Computed values

* YCo$_{3}$Ga$_{2}$ in P6/mmm, hexagonal, Ga$_{\mathrm{i}}^{0}$ center, 36-atom cell, chemical potentials of the pure elements: HSE06 (remark: doubtful: it includes the strain energy of another functional's geometry) formation energy 1.1 eV
* Ir$_{7}$Zn in Fm$\bar{3}$m, cubic, C$_{\mathrm{i}}^{0}$ center, 32-site supercell, μ_Ir at the Ir-rich limit: r2SCAN (remark: doubtful) formation energy 1.5 eV
* BaCdOSe in P63mc, neutral Cd interstitial, 32-atom cell, from the pure elements: MACE-MPA-0 (machine-learned potential) formation energy 2.2 eV
* NbPd$_{14}$Au in P4/mmm, tetragonal, Au$_{\mathrm{Pd}}^{0}$ center (site 2 of 5), 32-atom cell, chemical potentials of the pure elements: r2SCAN formation energy -0.3 eV
* Mg3CdZn2O6 in C222, neutral Zn vacancy, 48-atom cell, from the pure elements: r2SCAN formation energy 6.6 eV
* BaCuSi in P4/nmm, tetragonal, V$_{\mathrm{Si}}^{0}$ center, 24-atom cell, chemical potentials of the pure elements: rMS-RPBEl (remark: doubtful: it includes the strain energy of another functional's geometry) formation energy 1.3 eV
* Ti5B2Se in I4/mcm, neutral Se-on-Ti antisite (3-fold site), 32-atom cell, from the pure elements: PBEsol formation energy 1.4 eV
* BiSb$_{5}$Se$_{6}$Te$_{3}$ in P1, triclinic, V$_{\mathrm{Te}}^{0}$ center (next to 1 Bi and 5 Sb), 30-atom cell, chemical potentials of the pure elements: optPBE-vdW (remark: doubtful: it includes the strain energy of another functional's geometry) formation energy 1.3 eV
* Mg$_{3}$Ag$_{2}$Al$_{7}$ in R$\bar{3}$m, rhombohedral, V$_{\mathrm{Mg}}^{0}$ center (20-fold site), 48-atom cell, chemical potentials of the pure elements: PET-OMat-S (machine-learned potential) formation energy 0.8 eV
* Sc5Pd4Zn in P4/mmm, neutral Sc-on-Zn antisite, 40-atom cell, from the pure elements: PBEsol formation energy 1.7 eV
* MgScCu2Ga2 in P-3m1, neutral Mg vacancy, 36-atom cell, from the pure elements: r2SCAN+rVV10 formation energy 2.0 eV
* ordered Ta$_{0.5}$Nb$_{0.5}$P in C2, monoclinic, V$_{\mathrm{Nb}}^{0}$ center (site 2 of 2), 36-atom cell, chemical potentials of the pure elements: HSE06 (remark: doubtful: it includes the strain energy of another functional's geometry) formation energy 5.4 eV